Relaxed structures from a DFT study of one Ta atom on free-standing monolayer 1H-MoS2 with one S vacancy in the upper face, at 2% biaxial tension

They can include metastable forms and reference structures, such as a clean host or a free molecule. Learned potentials proposed many of the starting structures, and made any amorphous part.

A slab (Mo27S53Ta, net moment 3 μB), relaxed in r2SCAN+rVV10:
81
Lattice="14.5613 8.407 0 -14.5613 8.407 0 0 0 17" pbc="T T F"
S -11.103 8.281 6.315
S 14.389 8.321 6.26
S -1.762 2.86 6.37
S -0.017 5.759 6.414
S 11.281 8.419 6.381
S -0.012 11.197 6.445
S 1.642 13.927 6.362
S 4.94 13.918 6.427
S -1.633 13.961 6.364
S -4.882 2.829 6.471
S -6.464 5.594 6.484
S -3.283 5.629 6.486
S 6.444 5.591 6.528
S 9.688 5.606 6.453
S -8.064 8.407 6.505
S -4.878 8.418 6.495
S 1.62 8.401 6.512
S 4.845 8.377 6.51
S 8.073 8.394 6.468
S -1.655 8.479 6.457
S -6.498 11.211 6.505
S -3.27 11.218 6.456
S 3.245 11.167 6.467
S 6.486 11.17 6.479
S 4.774 2.828 6.635
S 3.211 5.515 6.644
S 1.522 2.716 7.118
Mo -12.948 8.822 7.646
Mo 0.022 14.918 7.832
Mo -1.644 1.013 7.858
Mo -0.324 3.943 7.925
Mo 3.31 14.847 7.911
Mo -3.205 14.961 7.933
Mo -3.27 3.743 8.019
Mo -8.079 6.504 8.013
Mo -4.876 6.549 8.033
Mo 8.099 6.543 8.019
Mo -1.664 6.635 7.991
Mo -9.698 9.292 8.043
Mo -6.469 9.343 8.045
Mo 3.235 9.343 8.035
Mo 6.48 9.324 8.028
Mo 9.704 9.347 7.976
Mo -3.26 9.378 8.016
Mo -0.024 9.368 8.01
Mo -1.63 12.149 7.969
Mo 1.609 12.129 7.97
Mo 4.869 12.103 8.004
Mo 8.079 12.133 8.025
Mo -4.854 12.161 8.009
Mo 1.581 6.564 8.076
Mo 4.851 6.553 8.083
Mo -8.074 12.134 8.078
Mo 3.293 3.761 8.345
Ta 0.796 2.083 9.42
S 11.41 8.424 9.439
S -1.551 14.082 9.442
S 1.612 14.06 9.446
S -3.246 5.628 9.544
S 9.762 5.639 9.519
S -11.423 8.29 9.462
S -0.016 11.244 9.524
S 3.217 11.225 9.542
S 9.696 11.19 9.547
S -3.233 11.253 9.542
S 4.854 13.967 9.528
S -6.481 5.59 9.568
S 6.507 5.62 9.594
S -0.109 5.679 9.555
S -8.089 8.362 9.57
S -4.855 8.419 9.572
S 4.863 8.436 9.588
S 8.125 8.407 9.55
S -1.649 8.467 9.555
S 1.587 8.454 9.573
S -6.431 11.217 9.582
S 6.471 11.188 9.561
S -1.549 2.674 9.664
S 3.242 5.745 9.673
S -9.577 11.125 9.662
S 2.271 3.125 10.74

A slab (Mo27S53Ta, net moment 3 μB), relaxed in r2SCAN+rVV10:
81
Lattice="14.5613 8.407 0 -14.5613 8.407 0 0 0 17" pbc="T T F"
S -1.681 2.749 6.362
S 1.625 2.776 6.448
S -3.231 5.638 6.447
S 0.001 5.693 6.408
S 3.248 5.691 6.42
S 11.344 8.414 6.434
S -9.666 11.164 6.42
S 9.694 11.207 6.449
S -1.61 14.014 6.438
S 0.078 0.05 6.539
S -9.711 5.618 6.474
S -6.467 5.613 6.464
S 6.472 5.627 6.474
S 9.714 5.618 6.474
S -8.082 8.406 6.465
S -4.85 8.428 6.469
S -1.627 8.425 6.475
S 1.625 8.445 6.471
S 4.873 8.421 6.486
S 8.099 8.417 6.472
S -11.392 8.456 6.531
S -6.465 11.225 6.47
S -3.235 11.225 6.477
S -0.001 11.228 6.481
S 3.24 11.224 6.48
S 6.474 11.216 6.474
S 1.625 14.023 6.451
Mo -0.051 3.775 7.844
Mo -1.584 0.962 7.943
Mo 3.272 3.794 7.879
Mo -6.463 3.743 8
Mo -3.24 3.747 7.954
Mo 6.466 3.747 7.992
Mo -11.332 6.545 8.01
Mo -8.082 6.544 8.003
Mo -1.62 6.548 8.001
Mo 4.863 6.549 8.018
Mo -4.849 6.553 7.998
Mo 1.624 6.564 7.983
Mo 8.098 6.553 8.011
Mo 11.355 6.56 7.991
Mo -9.694 9.337 8.001
Mo 9.729 9.348 7.994
Mo -6.469 9.352 8.005
Mo -3.238 9.359 8.015
Mo -0.002 9.355 8.012
Mo 3.246 9.357 8.017
Mo 6.489 9.354 8.019
Mo -4.852 12.158 8.011
Mo -1.62 12.166 8.012
Mo 1.618 12.164 8.012
Mo 4.861 12.155 8.012
Mo -0.016 14.942 7.957
Mo 1.559 1.06 8.135
S -4.828 2.811 9.522
S -1.581 2.806 9.454
S 4.799 2.808 9.504
S -9.702 5.616 9.544
S -6.461 5.611 9.536
S -3.236 5.599 9.518
S 6.484 5.607 9.541
S 9.729 5.63 9.536
S -11.292 8.399 9.526
S -8.079 8.409 9.542
S -4.856 8.417 9.544
S -1.621 8.414 9.543
S 1.62 8.418 9.538
S 8.12 8.42 9.548
S 11.414 8.429 9.507
S -6.483 11.224 9.54
S -0.001 11.229 9.547
S 6.487 11.226 9.548
S -1.598 14.072 9.539
S 1.587 14.068 9.532
S 0.046 5.565 9.557
S 3.192 5.577 9.571
S 4.869 8.421 9.551
S -3.237 11.232 9.552
S 3.239 11.231 9.551
Ta 1.572 3.565 9.874
S 1.096 1.524 10.638

A slab (Mo27S53Ta, net moment 3 μB), relaxed in r2SCAN+rVV10:
81
Lattice="14.5613 8.407 0 -14.5613 8.407 0 0 0 17" pbc="T T F"
S 10.541 8.902 6.221
Ta 12.258 7.96 7.212
S -1.615 13.992 7.532
S 1.656 2.842 7.628
S -4.865 2.901 7.641
S -14.475 8.359 7.553
S 8.013 8.371 7.643
S 1.669 13.98 7.625
S -1.605 2.723 7.688
S -9.689 5.609 7.688
S -6.469 5.624 7.694
S -3.224 5.614 7.676
S 0.01 5.609 7.672
S 3.249 5.61 7.689
S 6.458 5.587 7.686
S -11.288 8.42 7.651
S -8.079 8.41 7.702
S -4.853 8.403 7.703
S -1.614 8.402 7.686
S 1.633 8.405 7.688
S 4.849 8.405 7.691
S -9.692 11.209 7.696
S -6.467 11.202 7.706
S -3.254 11.185 7.686
S 0.017 11.188 7.673
S 3.249 11.204 7.688
S 6.468 11.22 7.68
S -4.845 14.005 7.699
Mo 9.766 9.327 9.009
Mo 1.598 0.986 9.11
Mo 0.012 14.909 9.086
Mo -6.47 3.744 9.213
Mo -3.22 3.729 9.188
Mo 0.019 3.726 9.193
Mo 3.241 3.737 9.217
Mo -11.329 6.549 9.195
Mo -8.084 6.543 9.237
Mo -4.84 6.534 9.232
Mo -1.606 6.533 9.218
Mo 1.627 6.537 9.221
Mo 4.858 6.538 9.231
Mo 8.086 6.532 9.197
Mo -9.707 9.344 9.224
Mo -6.468 9.336 9.245
Mo -3.228 9.335 9.23
Mo 0.009 9.335 9.217
Mo 3.243 9.344 9.231
Mo 6.477 9.347 9.211
Mo -8.086 12.141 9.238
Mo -4.848 12.138 9.24
Mo -1.614 12.136 9.181
Mo 1.621 12.148 9.204
Mo 4.859 12.149 9.226
Mo -3.184 14.883 9.245
Mo -1.402 0.912 9.268
S 11.402 8.418 10.632
S 1.584 2.75 10.731
S 0.011 5.587 10.744
S -11.418 8.429 10.709
S 8.193 8.441 10.661
S 9.739 11.123 10.662
S -0.006 11.217 10.737
S -1.535 14.034 10.718
S 1.584 14.074 10.707
S -1.579 2.794 10.755
S 4.848 2.799 10.767
S -9.723 5.618 10.755
S -6.458 5.594 10.767
S -3.217 5.577 10.751
S 3.236 5.598 10.764
S 6.483 5.615 10.762
S 9.684 5.619 10.768
S -8.1 8.406 10.778
S -4.841 8.399 10.774
S -1.604 8.398 10.759
S 1.623 8.405 10.762
S 4.874 8.413 10.763
S -6.467 11.207 10.779
S -3.205 11.219 10.755
S 3.232 11.224 10.76
S 6.487 11.208 10.758

A slab (Mo27S53Ta, net moment 3 μB), relaxed in r2SCAN+rVV10:
81
Lattice="14.5613 8.407 0 -14.5613 8.407 0 0 0 17" pbc="T T F"
S -0.074 0.569 6.475
S 1.935 13.686 6.711
S 1.667 3.022 6.849
S -1.685 2.988 6.886
S -11.428 8.369 6.852
S 4.997 13.899 6.947
S 4.84 2.815 6.977
S -3.264 5.644 7.031
S -0.008 5.724 6.985
S 3.256 5.68 7.031
S -8.115 8.374 6.987
S -4.886 8.396 7.038
S -6.495 11.194 7.047
S -6.447 5.55 7.052
S 6.463 5.61 7.069
S 11.317 8.319 7.106
S -1.64 8.437 7.054
S 1.629 8.443 7.072
S 4.897 8.408 7.102
S 8.141 8.399 7.133
S 3.29 11.114 7.07
S 6.52 11.147 7.092
S 9.711 11.145 7.086
S -3.243 11.228 7.116
S -0.054 11.202 7.085
S -4.878 13.973 7.099
S -1.403 14.187 7.534
Mo 0.694 15.509 7.498
Mo 1.486 1.17 8.277
Mo -1.519 1.097 8.36
Mo 3.321 14.834 8.356
Mo -0.003 3.819 8.45
Mo 3.222 3.777 8.513
Mo -8.093 6.505 8.545
Mo -9.789 9.322 8.456
Mo 1.619 12.07 8.54
Mo 6.428 3.709 8.565
Mo -3.24 3.767 8.55
Mo -4.87 6.534 8.583
Mo 4.852 6.541 8.613
Mo 8.068 6.503 8.638
Mo -1.634 6.565 8.565
Mo 1.614 6.567 8.572
Mo -6.528 9.312 8.557
Mo -3.284 9.315 8.597
Mo -0.015 9.34 8.612
Mo 3.261 9.317 8.632
Mo -4.913 12.107 8.631
Mo 4.892 12.112 8.589
Mo 8.114 12.11 8.623
Mo 6.508 9.318 8.66
Mo 9.784 9.308 8.653
Mo -1.644 12.065 8.726
Mo -3.369 14.832 8.753
Ta -0.72 15.506 9.536
S 1.437 14.193 9.741
S -11.543 8.399 9.835
S -1.542 2.821 10.003
S 1.546 2.81 9.996
S -8.206 8.394 10.047
S -9.781 11.144 10.044
S -4.793 2.793 10.148
S -6.485 5.602 10.12
S -3.237 5.611 10.109
S -0.011 5.608 10.071
S 3.21 5.59 10.108
S 6.424 5.552 10.143
S -4.922 8.386 10.118
S -1.649 8.393 10.129
S 1.609 8.393 10.145
S -6.558 11.149 10.12
S 3.237 11.223 10.123
S 4.818 14.024 10.066
S 9.562 5.527 10.229
S 4.869 8.385 10.181
S 8.148 8.379 10.186
S 11.697 8.387 10.155
S -3.323 11.103 10.175
S 0.036 11.182 10.173
S 6.49 11.204 10.168
S -1.98 13.726 10.525

A slab (Mo27S53Ta, net moment 3 μB), relaxed in r2SCAN+rVV10:
81
Lattice="14.5613 8.407 0 -14.5613 8.407 0 0 0 17" pbc="T T F"
S 0.002 0.04 6.892
S -1.625 2.906 6.918
S 1.628 2.906 6.918
S -11.202 8.318 6.862
S 11.205 8.318 6.862
S -4.858 2.809 6.991
S 4.861 2.808 6.991
S -6.446 5.603 7.013
S -3.233 5.618 7.029
S 0.001 5.644 7.025
S 3.236 5.619 7.029
S 6.448 5.603 7.013
S -8.037 8.391 6.99
S -4.826 8.412 7.033
S -1.608 8.424 7.049
S 1.611 8.425 7.048
S 4.829 8.412 7.033
S 8.04 8.391 6.99
S -6.467 11.201 7.015
S -3.216 11.22 7.036
S 0.001 11.23 7.045
S 3.218 11.22 7.036
S 6.47 11.201 7.015
S -4.887 13.977 6.993
S -1.607 14.03 6.999
S 1.61 14.03 6.999
S 4.89 13.977 6.993
Mo -12.803 9.375 8.315
Mo 12.806 9.375 8.315
Mo -3.232 3.725 8.534
Mo 0.002 3.747 8.515
Mo 3.235 3.725 8.534
Mo -11.301 6.531 8.497
Mo -8.069 6.53 8.537
Mo 8.072 6.53 8.537
Mo 11.304 6.532 8.497
Mo -9.68 9.315 8.491
Mo 9.683 9.315 8.49
Mo -8.093 12.137 8.543
Mo 8.096 12.137 8.543
Mo 0.002 15.056 8.507
Mo -4.843 6.539 8.567
Mo -1.613 6.545 8.576
Mo 1.615 6.545 8.576
Mo 4.846 6.539 8.567
Mo -6.459 9.335 8.554
Mo 6.462 9.335 8.554
Mo -3.224 9.355 8.58
Mo 0.001 9.363 8.588
Mo 3.227 9.355 8.58
Mo -4.857 12.14 8.553
Mo 4.86 12.14 8.553
Mo -1.606 12.184 8.566
Mo 1.609 12.184 8.567
S -11.348 8.398 9.985
S 11.351 8.398 9.984
Ta 0.001 0.677 10.138
S -1.554 2.687 10.066
S 1.557 2.687 10.066
S -9.702 5.611 10.065
S -6.467 5.595 10.088
S -3.23 5.58 10.094
S 0.001 5.585 10.093
S 3.233 5.58 10.094
S 6.47 5.595 10.088
S 9.705 5.611 10.065
S -8.092 8.399 10.069
S -4.85 8.411 10.104
S -1.615 8.415 10.119
S 1.617 8.415 10.12
S 4.852 8.411 10.104
S 8.095 8.399 10.068
S -9.707 11.174 10.052
S -6.477 11.207 10.087
S -3.229 11.242 10.104
S 3.231 11.243 10.104
S 6.48 11.207 10.087
S 9.71 11.174 10.052
S 0.001 11.254 10.113
S -1.599 14.128 10.067
S 1.602 14.128 10.067

A slab (Mo27S53Ta, net moment 3 μB), relaxed in r2SCAN+rVV10:
81
Lattice="14.5613 8.407 0 -14.5613 8.407 0 0 0 17" pbc="T T F"
S -10.638 8.173 6.589
S 1.619 14.253 6.872
S -9.456 5.462 6.987
S 11.056 8.37 6.998
S 14.085 8.419 6.996
S 3.249 11.249 7.042
S -0.018 11.264 7.044
S -1.75 13.98 6.986
S 4.874 2.855 7.053
S 3.204 5.592 7.112
S 6.44 5.61 7.103
S 9.622 5.58 7.099
S -0.01 5.66 7.094
S -7.867 8.391 7.082
S -1.624 8.438 7.123
S 1.603 8.44 7.079
S 4.826 8.423 7.092
S 7.997 8.394 7.116
S -6.454 11.201 7.124
S -3.256 11.211 7.116
S 6.53 11.182 7.129
S -4.843 2.819 7.186
S -1.668 2.894 7.161
S -6.357 5.583 7.155
S -3.222 5.597 7.191
S -4.792 8.397 7.164
S 1.585 2.515 7.372
Mo -12.785 8.358 7.436
Mo -11.08 6.46 8.37
Mo -0.224 15.001 8.446
Mo -9.581 9.348 8.473
Mo 1.612 12.251 8.508
Mo 6.467 3.738 8.635
Mo -8.003 6.513 8.629
Mo 11.242 6.541 8.595
Mo 1.6 6.582 8.638
Mo 4.822 6.559 8.633
Mo 12.589 9.314 8.569
Mo 0.006 9.408 8.612
Mo 3.212 9.39 8.601
Mo 4.89 12.135 8.611
Mo -1.631 12.195 8.605
Mo -6.451 3.733 8.706
Mo -3.22 3.741 8.739
Mo 3.272 3.743 8.675
Mo 0.016 3.885 8.709
Mo -4.805 6.549 8.727
Mo 8.03 6.533 8.653
Mo -1.598 6.585 8.681
Mo -6.403 9.347 8.683
Mo 6.426 9.331 8.661
Mo 9.589 9.315 8.667
Mo -3.212 9.373 8.682
Mo -4.869 12.149 8.658
Ta 0.553 1.205 9.291
S -11.584 8.482 9.546
S 1.622 14.207 9.905
S -9.685 5.62 10.124
S -8.101 8.412 10.135
S -9.698 11.149 10.135
S 0.052 11.326 10.101
S 3.176 11.303 10.097
S -1.633 14.112 10.132
S -1.48 2.652 10.223
S -6.447 5.61 10.235
S 3.237 5.644 10.172
S 6.421 5.6 10.181
S 9.671 5.608 10.176
S 0.005 5.715 10.232
S -4.808 8.436 10.248
S 4.784 8.433 10.171
S 7.999 8.38 10.214
S 11.191 8.352 10.198
S -1.572 8.481 10.197
S 1.614 8.478 10.151
S -6.477 11.23 10.201
S 6.445 11.202 10.201
S 9.696 11.182 10.243
S -3.21 11.266 10.188
S -3.183 5.621 10.261
S 1.643 3.049 10.411

A slab (Mo27S53Ta, net moment 3 μB), relaxed in r2SCAN+rVV10:
81
Lattice="14.5613 8.407 0 -14.5613 8.407 0 0 0 17" pbc="T T F"
S 1.61 2.863 5.924
S -11.224 8.379 5.933
S 14.479 8.377 5.898
S 11.309 8.426 6.045
S -1.611 13.987 6.023
S 1.601 13.996 6.026
S -1.673 2.776 6.059
S 4.844 2.811 6.07
S -9.711 5.607 6.117
S -3.248 5.568 6.145
S 0.007 5.649 6.055
S 3.235 5.61 6.072
S 6.469 5.607 6.095
S 9.694 5.596 6.084
S -8.083 8.403 6.116
S -4.859 8.386 6.14
S -1.626 8.407 6.111
S 1.623 8.424 6.101
S 4.856 8.423 6.115
S 8.086 8.425 6.116
S -6.479 11.195 6.107
S -3.244 11.194 6.103
S -0.001 11.205 6.095
S 3.24 11.221 6.115
S 6.476 11.227 6.144
S -4.842 2.83 6.155
S -6.474 5.602 6.153
Mo -12.96 9.314 7.248
Mo -1.567 0.904 7.532
Mo -0.013 3.693 7.523
Mo -0.003 14.982 7.504
Mo 3.193 3.709 7.573
Mo 6.456 3.736 7.627
Mo -1.613 6.527 7.633
Mo 1.622 6.538 7.617
Mo 4.847 6.534 7.626
Mo 8.09 6.541 7.632
Mo -11.393 6.582 7.579
Mo 0 9.345 7.64
Mo 9.724 9.343 7.646
Mo -9.75 9.352 7.603
Mo 3.231 9.353 7.649
Mo -4.857 12.142 7.634
Mo -1.617 12.153 7.618
Mo 1.601 12.166 7.626
Mo -3.212 14.955 7.576
Mo -6.472 3.742 7.694
Mo -3.199 3.712 7.694
Mo -4.853 6.527 7.689
Mo -8.109 6.552 7.667
Mo -6.484 9.34 7.662
Mo -3.236 9.339 7.657
Mo 6.47 9.347 7.664
Mo 4.837 12.162 7.665
S 4.787 2.803 9.137
S 0.026 5.538 9.112
S 3.214 5.559 9.133
S 9.737 5.62 9.145
S 11.416 8.392 9.109
S -11.575 8.553 9.056
S -1.573 14.085 9.096
S 1.554 14.109 9.108
S -1.405 2.609 9.244
S -6.492 5.617 9.222
S -3.201 5.594 9.206
S 6.464 5.601 9.165
S -9.786 5.66 9.167
S -8.146 8.433 9.18
S -4.857 8.415 9.204
S -1.606 8.395 9.181
S 1.615 8.398 9.172
S 4.842 8.395 9.183
S 8.104 8.399 9.184
S -6.488 11.222 9.177
S -3.231 11.228 9.173
S -0.008 11.226 9.165
S 3.209 11.233 9.184
S 6.451 11.214 9.209
S 9.728 11.191 9.21
Ta 1.005 2.114 9.494
S 2.03 3.159 11.102

A slab (Mo27S53Ta, net moment 3 μB), relaxed in r2SCAN+rVV10:
81
Lattice="14.5613 8.407 0 -14.5613 8.407 0 0 0 17" pbc="T T F"
S 11.153 8.332 6.847
S -1.828 13.895 6.813
S 1.562 3.179 6.906
S 9.555 5.541 6.937
S -11.127 8.199 6.946
S 14.437 8.335 6.894
S -4.76 2.802 7.031
S 4.775 2.788 7.011
S -9.44 5.474 6.957
S -6.336 5.566 7.038
S 6.391 5.602 6.995
S 3.221 5.74 7.028
S -0.004 5.948 6.952
S -8.038 8.358 7.031
S -4.838 8.381 7.026
S 8.043 8.394 6.991
S -1.627 8.535 7.025
S 4.845 8.478 7.024
S 1.64 8.573 7.03
S -6.544 11.167 6.994
S -3.312 11.187 6.98
S 6.57 11.181 7.034
S 0.022 11.293 7.008
S 3.266 11.289 7.038
S 1.669 14.099 7.027
S -1.493 2.791 7.062
S -3.162 5.604 7.053
Mo 11.18 6.47 8.442
Mo 12.708 9.069 8.429
Mo -0.378 14.82 8.381
Ta 0.543 1.793 8.524
Mo 6.406 3.722 8.53
Mo 3.229 3.862 8.545
Mo 8.021 6.514 8.515
Mo -12.884 7.858 8.49
Mo -9.674 9.312 8.544
Mo 9.688 9.293 8.52
Mo -4.935 12.123 8.51
Mo -1.695 12.152 8.498
Mo -6.368 3.705 8.579
Mo -3.134 3.711 8.573
Mo 0.016 4.243 8.553
Mo -10.913 6.353 8.551
Mo -7.949 6.467 8.576
Mo -4.773 6.527 8.584
Mo 4.835 6.614 8.553
Mo -1.606 6.699 8.577
Mo 1.613 6.737 8.572
Mo -6.46 9.315 8.553
Mo 6.492 9.334 8.562
Mo -3.268 9.384 8.557
Mo 3.259 9.447 8.578
Mo -0.001 9.468 8.566
Mo 4.968 12.115 8.577
Mo 1.629 12.232 8.551
S -1.416 2.582 9.993
S 9.614 5.567 10.037
S -1.792 14.013 10.046
S 1.513 14.281 9.982
S -4.749 2.751 10.091
S 4.797 2.797 10.066
S -6.342 5.565 10.127
S -3.148 5.594 10.112
S 6.424 5.596 10.068
S 3.237 5.723 10.086
S -11.184 8.272 10.107
S 11.244 8.263 10.066
S -8.049 8.384 10.083
S -4.841 8.411 10.107
S 8.085 8.366 10.075
S 4.86 8.461 10.109
S -1.635 8.552 10.112
S 1.632 8.574 10.119
S -6.527 11.2 10.066
S -3.301 11.247 10.065
S 6.57 11.166 10.115
S -0.017 11.339 10.076
S 3.249 11.312 10.108
S 1.595 3.135 10.177
S -9.466 5.492 10.186
S 0 5.924 10.187

A slab (Mo27S53), relaxed in r2SCAN+rVV10:
80
Lattice="14.5613 8.407 0 -14.5613 8.407 0 0 0 17" pbc="T T F"
S -0.001 0.015 6.934
S -1.632 2.794 6.948
S 1.63 2.794 6.948
S -11.339 8.444 6.948
S 11.336 8.444 6.949
S -1.593 14.026 6.949
S 1.591 14.026 6.948
S -4.856 2.817 6.991
S 4.853 2.817 6.991
S -9.713 5.622 6.98
S -6.474 5.62 6.993
S -3.239 5.612 6.99
S -0.001 5.613 6.98
S 3.237 5.612 6.99
S 6.471 5.62 6.993
S 9.711 5.622 6.98
S -8.095 8.426 6.99
S -4.855 8.421 6.997
S -1.62 8.419 6.993
S 1.617 8.42 6.992
S 4.853 8.421 6.997
S 8.093 8.426 6.99
S -6.471 11.223 6.993
S -3.23 11.225 6.99
S -0.001 11.223 6.99
S 3.228 11.225 6.99
S 6.469 11.224 6.993
Mo -1.582 0.926 8.46
Mo 1.58 0.927 8.46
Mo -3.23 3.735 8.52
Mo -0.001 3.713 8.488
Mo 3.227 3.735 8.52
Mo -6.473 3.751 8.529
Mo 6.471 3.75 8.529
Mo -4.854 6.549 8.531
Mo -1.618 6.543 8.523
Mo 1.616 6.543 8.523
Mo 4.851 6.549 8.531
Mo -11.359 6.572 8.488
Mo -8.099 6.557 8.523
Mo 8.097 6.557 8.523
Mo 11.357 6.572 8.488
Mo -9.725 9.357 8.52
Mo -6.477 9.356 8.531
Mo -3.234 9.358 8.53
Mo -0.001 9.355 8.528
Mo 3.232 9.358 8.53
Mo 6.474 9.356 8.531
Mo 9.723 9.357 8.52
Mo -4.847 12.163 8.523
Mo -1.609 12.172 8.52
Mo 1.607 12.172 8.52
Mo 4.845 12.163 8.523
Mo -0.001 15.004 8.461
S -1.575 2.749 10.026
S 1.573 2.749 10.026
S -9.74 5.637 10.043
S -0.001 5.583 10.043
S 9.738 5.637 10.043
S -11.407 8.417 10.026
S 11.405 8.417 10.026
S -1.582 14.097 10.026
S 1.58 14.097 10.026
S -4.846 2.812 10.061
S 4.844 2.812 10.061
S -6.48 5.621 10.063
S -3.229 5.604 10.062
S 3.227 5.604 10.062
S 6.478 5.621 10.063
S -8.108 8.421 10.062
S -4.854 8.421 10.066
S -1.617 8.414 10.063
S 1.615 8.414 10.063
S 4.852 8.421 10.066
S 8.106 8.421 10.062
S -6.467 11.229 10.063
S -3.228 11.238 10.061
S -0.001 11.233 10.061
S 3.226 11.238 10.061
S 6.465 11.229 10.063
